Relaxed structures from a DFT study of these cases:
- C on O's site with added H near the interface of amorphous HfO2 on amorphous InGaZn4O7
- C on O's site near the interface of amorphous HfO2 on amorphous InGaZn4O7

They can include metastable forms and reference structures, such as a clean host or a free molecule. Learned potentials proposed many of the starting structures, and made any amorphous part.

A periodic cell (CGa11HHf40In11O156Zn44, charge +3), relaxed in r2SCAN:
264
Lattice="11 0 0 0 11 0 0 0 26.5684" pbc="T T T"
O 4.449 8.611 0.045
O 2.98 6.492 0.598
O 10.986 7.138 0.553
In 1.558 2.523 0.819
O 6.841 9.015 0.859
O 9.754 9.531 0.857
Zn 0.196 10.818 1.024
Zn 7.352 7.142 1.081
Zn 2.848 8.418 1.227
O 6.199 5.569 1.293
Zn 5.917 1.816 1.398
O 1.363 4.495 1.405
O 5.183 0.006 1.493
O 1.863 9.971 1.549
In 8.04 10.581 1.532
Zn 4.437 6.036 1.876
O 10.908 1.602 2.003
Zn 10.207 7.999 2.149
Zn 3.352 0.056 2.158
O 7.836 1.5 2.274
Zn 5.621 9.253 2.423
O 2.663 1.862 2.475
O 5.431 3.236 2.613
O 8.944 4.167 2.603
Zn 6.967 4.349 2.616
Ga 9.349 2.402 2.726
O 4.33 7.902 2.708
O 8.459 7.321 2.761
Zn 1.524 5.279 3.098
O 3.465 5.561 3.614
O 7.078 10.037 3.567
Zn 1.011 1.847 3.701
In 3.744 3.257 3.715
O 0.164 6.555 3.676
O 10.279 9.245 3.903
In 9.061 5.742 4.028
O 4.008 10.587 4.023
O 1.722 3.592 4.316
Ga 3.736 7.297 4.328
Zn 5.788 0.292 4.392
Zn 8.242 8.74 4.378
O 9.98 1.945 4.498
O 7.103 4.906 4.532
Zn 10.125 0.01 4.723
O 2.238 8.391 4.682
Ga 0.426 8.038 4.755
O 4.975 2.135 5.101
O 1.277 0.377 5.188
Ga 2.748 10.126 5.217
Zn 6.35 3.425 5.443
O 8.202 7.268 5.647
Zn 0.915 4.699 5.657
O 9.971 5.014 5.805
O 4.873 7.364 5.794
Zn 6.551 6.229 5.888
Zn 9.537 3.112 6.092
O 8.944 10.484 6.159
O 6.02 10.907 6.381
O 0.028 8.027 6.545
Ga 1.146 1.441 6.734
O 7.753 2.476 6.739
Zn 4.607 1.303 6.81
O 2.087 5.749 6.81
Zn 5.345 9.072 6.783
O 0.456 3.107 6.928
O 5.517 4.747 6.873
O 3.407 9.761 6.914
Ga 7.69 0.554 6.96
Zn 3.993 5.914 7.084
In 9.446 6.654 7.256
Zn 10.228 9.672 7.441
O 2.791 1.274 7.564
O 0.025 0.477 7.854
Zn 1.548 7.405 7.866
Zn 1.187 4.456 8.209
O 7.929 5.426 8.171
O 6.399 8.349 8.326
In 6.646 3.67 8.384
O 5.196 2.117 8.516
Ga 2.609 10.477 8.502
O 10.977 5.974 8.597
O 7.633 0.307 8.775
O 3.561 7.046 8.754
O 9.404 8.474 8.796
O 1.342 9.122 8.845
Zn 3.292 2.366 9.309
Zn 4.728 8.458 9.438
Zn 5.713 0.614 9.616
Ga 0.216 1.014 9.603
O 2.487 4.135 9.582
In 6.955 6.484 9.627
O 4.155 10.294 9.613
O 10.869 2.984 9.744
In 7.704 9.396 9.779
O 1.978 0.777 9.962
O 5.597 4.869 10.037
In 3.696 5.654 10.278
Ga 10.415 5.73 10.336
O 7.361 2.966 10.402
In 10.905 8.922 10.433
O 10.009 0.064 10.53
Zn 8.2 1.222 10.633
C 10.53 3.69 10.748
O 6.013 7.873 10.852
O 8.612 5.969 10.969
O 4.052 2.034 11.12
O 6.787 10.904 11.114
H 1.826 4.41 11.221
O 0.447 6.978 11.22
Zn 5.566 3.24 11.386
O 8.94 8.851 11.5
Zn 8.261 4.161 11.596
In 3.312 10.869 11.559
O 1.55 9.639 11.878
O 3.708 6.67 12.121
O 1.827 4.407 12.205
Zn 2.074 7.822 12.179
Zn 2.643 2.45 12.449
Zn 9.349 10.549 12.404
Zn 10.403 2.602 12.451
O 8.853 1.428 12.6
Zn 8.398 7.322 12.559
Ga 5.169 7.836 12.628
O 4.69 9.619 12.581
O 0.926 1.61 13.013
Zn 6.347 10.728 13.006
O 5.043 3.984 13.127
Zn 0.447 5.561 13.193
O 6.628 6.954 13.385
O 3.618 0.796 13.49
O 8.107 4.015 13.473
Zn 3.41 5.016 13.618
Zn 1.068 10.713 13.744
O 9.693 6.497 13.816
O 1.471 7.085 13.834
O 6.415 1.58 13.875
Zn 6.413 5.028 13.92
O 10.246 9.827 13.932
Ga 8.116 2.239 14.228
O 2.835 3.112 14.343
O 10.751 3.994 14.322
O 7.224 9.524 14.264
Zn 10.795 8.028 14.463
Zn 4.051 10.141 14.62
Hf 4.683 2.151 14.738
O 4.554 8.071 14.666
O 2.181 9.572 14.907
Hf 1.037 2.537 15.026
O 9.447 1.419 15.294
Hf 9.194 5.084 15.278
O 3.063 5.63 15.427
Hf 8.805 10.202 15.429
Hf 2.631 7.605 15.515
Hf 6.55 7.771 15.528
O 1.062 0.717 15.643
O 7.255 5.767 15.564
O 4.684 0.598 16.046
O 8.094 3.476 16.017
O 5.021 3.681 16.048
O 8.518 8.2 16.07
O 0.701 7.758 16.232
O 7.501 0.405 16.434
O 10.304 9.825 16.687
O 1.748 3.26 16.767
O 9.772 5.845 16.983
O 5.401 6.558 16.97
O 5.913 9.067 16.978
Hf 1.359 10.18 16.955
Hf 3.328 4.572 17.149
O 2.978 8.778 17.202
Hf 8.724 1.913 17.325
Hf 6.578 4.664 17.363
Hf 10.16 7.841 17.529
Hf 5.855 0.043 17.629
O 10.195 3.387 18.034
O 1.996 0.639 18.128
Hf 4.533 7.902 18.193
O 10.252 0.898 18.276
O 7.306 2.967 18.341
O 2.958 6.236 18.251
Hf 0.914 2.232 18.503
O 4.892 4.301 18.479
O 7.708 5.815 18.669
O 0.451 9.199 18.717
O 7.629 0.443 18.858
O 8.769 8.648 18.879
O 4.821 9.86 18.984
O 2.331 3.801 19.127
Hf 9.557 5.023 19.141
O 0.139 6.557 19.091
O 5.156 1.494 19.172
Hf 9.391 10.554 19.593
O 5.649 7.361 19.822
Hf 1.798 5.646 20.036
Hf 4.213 3.247 20.075
Hf 7.243 2.023 20.33
Hf 7.683 7.647 20.255
O 8.66 3.635 20.426
Hf 4.431 0.006 20.548
O 0.651 2.009 20.498
Hf 1.197 8.893 20.506
O 2.745 7.529 20.59
O 2.468 10.397 20.618
O 10.951 4.63 20.738
O 9.012 1.124 20.827
O 8.986 6.365 20.901
O 5.914 3.447 21.085
O 10.9 10.397 21.053
O 3.399 1.715 21.163
O 3.507 4.919 21.181
O 8.371 9.51 21.247
O 6.237 0.514 21.394
Hf 10.041 2.734 21.579
Hf 4.713 7.385 21.667
Hf 1.634 0.824 21.87
O 4.773 9.447 21.852
O 10.98 7.951 22.027
O 6.753 7.955 22.126
O 1.398 5.897 22.302
Hf 10.205 5.879 22.442
O 5.721 5.887 22.629
O 7.834 2.529 22.654
Hf 6.669 10 22.663
O 1.664 3.105 22.863
Hf 9.952 9.886 22.866
O 10.859 1.129 22.981
Hf 6.527 4.08 22.963
O 1.579 9.684 22.961
Hf 2.872 4.559 23.106
O 10.287 3.938 23.219
O 3.583 7.383 23.343
O 8.273 5.489 23.416
Hf 1.54 7.659 23.467
O 8.319 10.89 23.533
O 4.602 3.472 23.599
O 2.503 0.921 23.741
O 8.873 8.278 23.768
Hf 7.147 7.087 24.085
O 5.733 0.623 24.229
Hf 0.474 2.481 24.521
O 10.961 6.715 24.487
O 6.114 8.914 24.457
Hf 7.76 1.514 24.61
Hf 4.093 1.875 24.847
O 2.455 5.7 24.773
O 10.796 9.703 24.758
Zn 9.11 4.175 24.912
O 7.17 3.578 24.954
Hf 1.868 10.428 24.96
O 9.53 2.104 25.141
O 5.637 6.116 25.23
O 2.144 8.415 25.29
Hf 3.95 7.151 25.398
O 2.374 2.952 25.49
Hf 9.869 8.115 25.642
O 10.954 4.14 25.736
O 3.67 0.033 25.795
O 8.216 7.001 25.899
O 0.863 0.896 26.025
Hf 5.588 10.204 26.012
Zn 5.914 4.411 26.246
O 7.284 0.436 26.297
Hf 1.096 5.666 26.343
O 5.066 2.651 26.402

A periodic cell (CGa11HHf40In11O156Zn44, charge +4, net moment 1 μB), relaxed in r2SCAN:
264
Lattice="11 0 0 0 11 0 0 0 26.5684" pbc="T T T"
O 4.434 8.631 0.017
O 2.977 6.481 0.592
O 10.971 7.144 0.572
In 1.46 2.556 0.844
O 6.791 9.002 0.879
O 9.708 9.513 0.897
Zn 0.095 10.847 1.002
Zn 7.338 7.145 1.104
O 1.886 10.044 1.146
Zn 2.841 8.413 1.236
O 6.175 5.585 1.307
Zn 5.912 1.81 1.418
O 1.317 4.525 1.417
O 5.173 0.01 1.488
In 7.99 10.543 1.59
Zn 4.397 5.998 1.899
O 10.829 1.592 2.005
Zn 3.31 0.066 2.069
Zn 10.149 7.955 2.182
O 7.756 1.474 2.309
Zn 5.555 9.213 2.435
O 2.593 1.836 2.459
O 5.312 3.28 2.506
O 8.866 4.136 2.634
Zn 6.891 4.335 2.646
O 4.227 7.888 2.688
Ga 9.275 2.376 2.76
O 8.405 7.288 2.79
Zn 1.483 5.264 3.126
O 3.429 5.519 3.613
O 7.028 9.98 3.576
Zn 0.953 1.81 3.705
In 3.688 3.222 3.709
O 0.093 6.492 3.712
O 10.245 9.185 3.912
O 3.923 10.577 3.96
In 8.985 5.706 4.073
O 1.671 3.55 4.31
Ga 3.691 7.248 4.349
Zn 5.722 0.236 4.368
Zn 8.186 8.703 4.448
O 9.924 1.878 4.499
O 7.017 4.862 4.552
O 2.175 8.354 4.612
Zn 10.094 10.947 4.732
Ga 0.378 7.974 4.786
O 4.959 2.102 5.052
O 1.229 0.314 5.15
Ga 2.708 10.064 5.188
Zn 6.332 3.372 5.496
Zn 0.846 4.662 5.64
O 8.155 7.192 5.678
O 4.928 7.423 5.67
O 9.905 4.943 5.834
Zn 6.423 6.203 5.883
Zn 9.498 3.033 6.1
O 8.89 10.392 6.145
O 5.97 10.84 6.353
O 10.988 7.967 6.572
Ga 1.133 1.362 6.703
O 7.724 2.395 6.744
O 2.024 5.764 6.71
Zn 4.596 1.254 6.765
Zn 5.311 8.995 6.759
Ga 7.638 0.471 6.948
O 0.407 3.012 6.887
O 5.499 4.675 6.928
O 3.33 9.624 6.886
In 9.408 6.581 7.282
Zn 3.787 5.376 7.387
Zn 10.17 9.596 7.446
O 2.787 1.156 7.502
O 0.022 0.38 7.827
Zn 1.593 7.363 7.841
Zn 1.09 4.375 8.168
O 7.947 5.325 8.261
O 6.352 8.243 8.315
In 6.645 3.59 8.419
O 5.242 2.001 8.47
Ga 2.607 10.384 8.477
O 10.954 5.903 8.635
O 7.622 0.195 8.759
O 9.391 8.407 8.835
O 2.829 4.113 8.928
O 3.482 6.892 8.865
O 1.336 9.037 8.889
Zn 3.341 2.284 9.229
Zn 4.667 8.313 9.415
Zn 5.689 0.518 9.623
Ga 0.243 0.951 9.552
In 6.879 6.4 9.637
O 4.146 10.183 9.595
O 10.978 2.97 9.677
In 7.648 9.296 9.786
O 2.003 0.734 9.924
O 5.55 4.801 10.105
Ga 10.331 5.657 10.342
O 7.374 2.906 10.416
In 3.574 5.465 10.393
In 10.905 8.85 10.463
O 10.019 0.135 10.569
Zn 8.2 1.154 10.559
C 10.562 3.6 10.703
O 6.065 7.885 10.855
O 8.571 5.93 11.02
O 4.104 1.945 11.05
O 6.801 10.858 11.12
Zn 5.566 3.182 11.418
O 0.405 6.787 11.362
H 1.453 4.507 11.519
O 8.974 8.819 11.496
In 3.306 10.831 11.53
Zn 8.195 4.123 11.629
O 2.351 4.372 11.848
O 1.522 9.611 11.864
O 3.738 6.707 12.16
Zn 2.137 7.84 12.199
Zn 10.369 2.39 12.274
Zn 2.706 2.414 12.421
Zn 9.265 10.508 12.401
O 8.792 1.388 12.636
Zn 8.342 7.337 12.576
Ga 5.181 7.865 12.603
O 4.685 9.637 12.591
O 0.938 1.67 13.007
Zn 6.329 10.778 13.012
O 5.058 3.981 13.149
Zn 0.257 5.816 13.226
O 6.589 6.977 13.42
O 3.615 0.826 13.472
O 8.134 4.045 13.513
Zn 3.429 5.063 13.645
Zn 1.06 10.793 13.779
O 6.404 1.623 13.893
O 9.585 6.669 13.946
O 1.463 7.18 13.859
O 10.239 9.923 13.94
Zn 6.414 5.043 13.961
Ga 8.117 2.271 14.233
O 7.241 9.563 14.246
O 2.813 3.17 14.306
O 10.832 4.217 14.31
Zn 10.804 8.161 14.527
Zn 4.047 10.187 14.639
Hf 4.668 2.206 14.741
O 4.544 8.16 14.731
O 2.16 9.639 14.936
Hf 1.006 2.645 15.009
O 9.488 1.567 15.316
Hf 9.201 5.15 15.332
O 3.079 5.693 15.437
Hf 8.79 10.254 15.439
Hf 2.628 7.661 15.543
Hf 6.536 7.822 15.541
O 1.082 0.821 15.65
O 7.255 5.831 15.591
O 4.682 0.648 16.051
O 8.088 3.576 16.087
O 5.019 3.732 16.051
O 8.489 8.299 16.129
O 0.702 7.785 16.265
O 7.511 0.494 16.417
O 10.328 9.885 16.651
O 1.738 3.334 16.76
O 9.761 5.915 17.047
O 5.409 6.612 16.997
O 5.913 9.13 16.991
Hf 1.368 10.271 16.958
Hf 3.332 4.62 17.151
O 2.962 8.843 17.234
Hf 8.736 1.985 17.342
Hf 6.584 4.724 17.391
Hf 10.154 7.92 17.541
Hf 5.862 0.098 17.63
O 2.022 0.71 18.144
O 10.2 3.45 18.067
Hf 4.531 7.967 18.202
O 10.264 0.951 18.282
O 2.954 6.282 18.251
O 7.303 3.014 18.373
Hf 0.924 2.288 18.513
O 4.89 4.332 18.491
O 7.704 5.873 18.728
O 0.411 9.307 18.715
O 7.643 0.485 18.853
O 8.77 8.7 18.905
O 4.824 9.915 18.988
O 2.34 3.836 19.137
O 5.154 1.533 19.188
Hf 9.569 5.082 19.177
O 0.16 6.67 19.153
Hf 9.409 10.6 19.608
O 5.653 7.414 19.823
Hf 1.82 5.696 20.034
Hf 4.207 3.264 20.074
Hf 7.249 2.058 20.324
Hf 7.691 7.663 20.254
O 0.679 2.031 20.518
O 8.661 3.68 20.455
Hf 1.177 8.896 20.472
Hf 4.432 0.031 20.565
O 2.763 7.576 20.587
O 2.471 10.387 20.65
O 10.976 4.665 20.732
O 9.017 1.167 20.834
O 8.993 6.394 20.954
O 5.912 3.467 21.096
O 10.923 10.424 21.081
O 3.403 1.726 21.204
O 3.543 4.984 21.16
O 8.395 9.547 21.27
O 6.254 0.535 21.387
Hf 10.066 2.764 21.573
Hf 4.725 7.418 21.661
Hf 1.633 0.811 21.895
O 4.786 9.474 21.87
O -0.001 7.995 22.035
O 6.769 7.978 22.121
O 1.412 5.944 22.294
Hf 10.244 5.915 22.465
O 5.758 5.915 22.622
Hf 6.704 10.02 22.643
O 7.838 2.552 22.698
O 1.739 3.177 22.911
Hf 9.989 9.881 22.892
O 10.858 1.19 22.979
Hf 6.522 4.094 22.952
Hf 2.926 4.648 23.091
O 1.56 9.741 23.051
O 10.335 3.969 23.207
O 3.594 7.366 23.343
O 8.284 5.449 23.496
Hf 1.561 7.709 23.472
O 4.625 3.507 23.609
O 8.348 10.89 23.559
O 2.416 0.967 23.825
O 8.909 8.252 23.756
Hf 7.156 7.112 24.085
O 5.756 0.653 24.216
Hf 0.552 2.499 24.508
O 10.982 6.732 24.491
O 6.154 8.936 24.45
Hf 7.746 1.484 24.621
Hf 4.067 1.89 24.807
O 2.468 5.696 24.784
O 10.774 9.73 24.822
Zn 9.132 4.144 24.864
O 7.167 3.564 25.003
O 9.521 2.191 25.123
Hf 1.861 10.434 25.111
O 5.648 6.123 25.221
O 2.138 8.392 25.304
Hf 3.948 7.146 25.409
O 2.441 2.942 25.581
O 10.998 4.135 25.724
Hf 9.866 8.118 25.666
O 3.718 0.08 25.778
O 8.194 7.04 25.912
O 0.792 0.959 26.026
Hf 5.605 10.204 26.009
O 7.318 0.404 26.305
O 5.208 2.667 26.346
Zn 5.946 4.47 26.266
Hf 1.102 5.691 26.347

A periodic cell (CGa11HHf40In11O156Zn44, charge +4, net moment 1 μB), relaxed in r2SCAN:
264
Lattice="11 0 0 0 11 0 0 0 26.5684" pbc="T T T"
O 4.389 8.564 0.118
O 2.989 6.417 0.54
O 10.986 7.11 0.506
O 9.718 9.474 0.816
In 1.489 2.448 0.888
O 6.753 8.961 0.923
Zn 7.315 7.091 1.047
Zn 0.172 10.749 1.003
O 6.155 5.525 1.289
Zn 2.789 8.31 1.274
O 1.286 4.445 1.388
Zn 5.845 1.75 1.474
In 7.999 10.485 1.548
O 1.8 9.871 1.567
O 5.111 10.937 1.58
Zn 4.367 5.926 1.889
O 10.829 1.508 2.007
Zn 10.168 7.904 2.129
O 7.738 1.387 2.293
Zn 3.27 10.929 2.254
O 2.584 1.736 2.522
Zn 5.552 9.118 2.503
O 5.297 3.197 2.609
O 8.841 4.026 2.585
Zn 6.862 4.259 2.627
O 8.416 7.205 2.714
O 4.223 7.788 2.728
Ga 9.261 2.269 2.756
Zn 1.432 5.153 3.117
O 3.373 5.42 3.6
O 7.024 9.918 3.614
Zn 0.916 1.671 3.737
O 0.064 6.417 3.682
In 3.654 3.141 3.77
O 10.191 9.082 3.93
In 8.97 5.6 3.988
O 3.92 10.452 4.117
O 1.614 3.44 4.305
Zn 5.716 0.155 4.43
Ga 3.639 7.137 4.357
Zn 8.157 8.553 4.355
O 9.869 1.731 4.508
O 7.017 4.726 4.559
O 2.141 8.243 4.683
Ga 0.34 7.877 4.789
Zn 10.021 10.806 4.821
O 4.909 1.989 5.131
O 1.178 0.199 5.23
Ga 2.65 9.944 5.288
Zn 6.302 3.253 5.502
O 8.113 7.055 5.588
Zn 0.833 4.532 5.657
O 9.879 4.783 5.739
O 4.877 7.297 5.676
Zn 6.363 6.07 5.84
Zn 9.449 2.894 6.1
O 8.936 10.222 6.327
O 5.947 10.737 6.43
O 10.973 7.827 6.597
Zn 5.243 8.897 6.692
Zn 4.547 1.145 6.841
Ga 1.073 1.268 6.763
O 7.693 2.235 6.801
O 1.975 5.629 6.75
O 0.346 2.918 6.922
Ga 7.639 0.322 6.991
O 5.438 4.548 6.954
O 3.244 9.506 7.012
In 9.357 6.355 7.131
Zn 3.726 5.232 7.463
O 2.723 1.07 7.593
Zn 10.293 9.406 7.603
O 10.907 0.344 7.906
Zn 1.516 7.245 7.909
Zn 1.044 4.291 8.202
O 7.89 5.146 8.184
O 6.241 8.117 8.233
In 6.585 3.44 8.444
O 5.185 1.848 8.6
O 10.859 5.778 8.622
Ga 2.521 10.319 8.585
O 7.574 0.025 8.845
O 9.243 7.949 8.847
O 3.325 6.841 8.913
O 2.784 4.048 8.978
O 1.106 9.06 8.987
Zn 3.292 2.23 9.289
Zn 4.553 8.251 9.324
In 6.708 6.247 9.446
Ga 0.178 0.947 9.585
Zn 5.662 0.302 9.651
In 7.638 9.092 9.687
O 4.071 10.112 9.717
O 0.186 2.891 9.753
O 1.915 0.623 10.023
Ga 9.963 6.579 10.009
O 5.384 4.753 10.102
Zn 8.085 1.109 10.481
O 7.311 2.864 10.524
In 3.34 5.439 10.502
C 10.831 3.62 10.722
H 0.181 4.651 10.691
O 6.151 7.85 10.707
O 9.949 0.378 10.808
O 8.438 5.936 10.919
In 0.126 9.088 10.943
O 3.872 2.067 11.222
O 0.241 6.997 11.27
O 6.739 10.862 11.332
O 8.959 8.809 11.441
Zn 5.504 3.211 11.477
O 10.122 3.25 11.689
Zn 8.217 4.151 11.674
In 3.322 10.987 11.661
O 2.078 4.672 12.045
O 3.82 6.711 12.197
O 1.629 9.795 12.22
Ga 5.333 7.772 12.326
Zn 2.455 2.774 12.394
Zn 10.334 1.335 12.482
Zn 8.418 7.195 12.509
O 4.435 9.333 12.604
Zn 8.28 10.199 12.556
Zn 2.735 8.284 12.896
Zn 0.694 5.908 12.96
O 5.007 4.104 13.167
Zn 5.825 10.94 13.203
O 0.993 1.619 13.308
O 6.587 7.065 13.469
O 3.975 0.649 13.644
O 8.867 0.829 13.555
O 8.091 4.055 13.586
Zn 3.377 5.219 13.607
O 6.358 1.862 13.724
O 9.716 6.562 13.769
Zn 1.017 10.682 13.924
Zn 6.386 5.046 14.046
O 10.25 9.778 14.045
O 1.601 7.375 14.095
O 7.108 9.686 14.153
O 2.823 3.122 14.298
Ga 8.035 2.266 14.387
O 0.301 4.633 14.478
Zn 10.778 8.009 14.559
Hf 4.694 2.453 14.698
Hf 0.924 2.837 15.084
Hf 9.389 5.101 15.169
Hf 8.777 10.275 15.344
Zn 3.93 10.44 15.271
O 9.524 3.018 15.42
O 3.297 5.831 15.43
Hf 6.625 7.915 15.45
O 2.017 10.106 15.43
O 4.404 8.518 15.512
O 7.377 5.759 15.569
O 8.578 8.245 15.871
O 5.211 3.919 16.028
O 7.854 1.068 16.059
Hf 2.51 7.618 16.102
O 4.856 1.029 16.175
O 0.206 1.266 16.17
O 0.549 8.179 16.41
O 2.031 3.279 16.724
O 6.417 9.613 16.819
O 9.75 5.922 16.944
O 5.736 6.949 17.034
O 9.855 10.155 16.993
Hf 3.424 4.673 17.084
Hf 1.006 10.494 17.181
Hf 9.332 2.054 17.34
Hf 6.65 5.098 17.443
Hf 6.234 0.556 17.535
O 8.009 3.64 17.645
Hf 9.969 7.89 17.606
O 2.942 8.924 17.679
O 2.548 6.305 17.843
Hf 4.885 8.571 17.935
O 2.253 0.753 18.03
O 10.605 3.524 18.048
Hf 1.249 2.361 18.53
O 4.971 4.612 18.493
O 10.64 0.99 18.581
O 7.983 0.907 18.675
O 7.784 6.127 18.784
O 8.564 8.776 18.801
O 0.23 9.313 18.841
O 5.153 10.367 18.783
O 2.499 3.958 19.127
Hf 9.542 5.031 19.082
O 0.027 6.654 19.066
O 5.52 1.853 19.205
Hf 9.493 10.579 19.575
O 5.618 7.748 19.702
Hf 1.718 5.745 19.963
Hf 4.384 3.482 20.099
O 8.757 3.528 20.272
Hf 7.704 7.741 20.306
Hf 4.484 0.169 20.449
O 0.904 2.146 20.54
Hf 1.266 9.006 20.523
O 2.543 10.529 20.487
Hf 7.316 2.058 20.58
O 10.988 4.682 20.637
O 2.681 7.535 20.557
O 9.08 1.087 20.973
O 8.97 6.372 20.973
O 3.542 1.86 21.094
O 6.065 3.662 21.11
O 3.594 5.122 21.149
O 8.67 9.43 21.145
O 0.04 10.533 21.105
O 6.273 0.488 21.372
Hf 10.235 2.751 21.491
Hf 4.679 7.437 21.54
O 4.638 9.571 21.761
Hf 1.734 0.858 21.879
O 0.044 8.056 22.004
O 6.703 8.192 22.131
O 1.368 5.931 22.252
Hf 10.203 5.936 22.478
O 5.847 6.013 22.463
O 7.646 2.513 22.683
Hf 9.857 9.946 22.771
O 10.939 1.218 22.935
O 1.723 3.209 22.931
O 1.819 9.71 22.897
Hf 6.322 10.129 22.878
O 10.253 3.956 23.106
Hf 6.516 4.193 23.075
Hf 2.904 4.696 23.056
O 3.61 7.321 23.26
Hf 1.567 7.708 23.425
O 8.257 5.49 23.506
O 8.175 10.845 23.495
O 4.595 3.553 23.639
O 8.898 8.248 23.7
O 2.502 0.997 23.77
Hf 7.143 7.164 24.008
O 5.638 0.587 24.227
O 10.976 6.724 24.439
Hf 0.517 2.482 24.524
O 5.901 8.848 24.54
Hf 7.741 1.497 24.65
O 10.851 9.664 24.63
O 2.462 5.731 24.744
Hf 4.04 1.955 24.909
Zn 9.121 4.159 24.881
Hf 1.883 10.428 24.925
O 7.209 3.547 25.014
O 9.539 2.054 25.05
O 5.643 6.029 25.094
O 2.206 8.428 25.24
Hf 3.991 7.16 25.361
O 2.364 2.951 25.611
Hf 9.88 8.118 25.59
O 10.935 4.14 25.658
O 3.63 0.068 25.836
O 8.167 7.115 25.86
O 0.836 0.866 26.008
Hf 5.487 10.182 26.144
O 7.248 0.352 26.282
Zn 5.935 4.393 26.262
Hf 1.11 5.63 26.328
O 5.13 2.601 26.417
